First-principles data

We ran DFT-LDA on WSc2B6 (space group P6/mmm) and found that its lowest optical phonon at the zone centre (negative if imaginary) is 237.2 cm⁻¹. We ran DFT-LDA on InNaLi2I4 (space group P2/m) and found that its calculated smallest direct gap is 2.582 eV. We ran r²SCAN+rVV10 on Al4BP5 (space group I-4m2) and found that its calculated smallest direct gap is 1.285 eV. We ran r²SCAN+SOC on NbV4Si4 (space group I4/m) and found that its energy of formation is -0.09 eV per atom. When NiHfSrAs2 (space group I-4m2) is calculated with r²SCAN+rVV10, the volume is 21.3 Å³ per atom. When TaNbRu6 (space group P4/mmm) is calculated with BEEF-vdW, the energy of formation is -0.17 eV per atom. We ran DFT (PBEsol) on Ge2SnS4 (space group C2/m) and found that its density is 4.276 g/cm³, its mean distance to the nearest neighbour is 2.521 Å, its lattice constant a is 14.29 Å, its lattice constant b is 3.690 Å, its lattice constant c is 6.439 Å and its β of the conventional cell is 116.2 °. When NiRuW2 (space group Pmm2) (uniaxial strain ∥ [001]: +1%) is calculated with r2SCAN meta-GGA (remark: without LO-TO splitting), the top optical phonon is 237 cm⁻¹. When GaAgPt2 (space group P4/mmm) is calculated with HSE06 hybrid DFT, the volume is 15.4 Å³ per atom. When AgCuCa10 (space group I4/mmm) ((110)-plane biaxial strain: +1.2%) is calculated with r²SCAN+rVV10, the volume is 36.3 Å³ per atom. When In2Zr4CO (space group P-3m1) is calculated with DFT (PBEsol), the lowest optical phonon at the zone centre (negative if imaginary) is 63.20 cm⁻¹, the resistivity from phonons at 300 K (in the basal plane) is 46.33 μΩ cm, the resistivity from phonons at 300 K (along c) is 162.0 μΩ cm, the electron-phonon coupling constant λ is 0.757 and the electrons' mean free path at 300 K is 5.774 nm. When Au3Ni (space group P4/mmm) ((001)-plane biaxial strain: -4.5%) is calculated with DFT (PBEsol) (remark: without LO-TO splitting), the top optical phonon is 227 cm⁻¹. We ran DFT (PBEsol) on MgBi2HfO6 (space group R3) and found that its static permittivity is 39.2. When Hg2Mg2Ca (space group I4/mmm) (lattice fixed to that of CaMg2Au2) is calculated with PET-MAD-S 1.6 (machine-learned potential) (remark: without LO-TO splitting), the top optical phonon is 307 cm⁻¹. When MgAgSe2O6 (space group C2/m) (+1.2% uniaxial strain along [100]) is calculated with HSE06 hybrid DFT, the volume is 15.1 Å³ per atom. When Mo2Ru2CN (space group Pm) is calculated with vdW-DF-cx, the density of states within about 0.2 eV of the Fermi level is 0.568 states/eV per atom.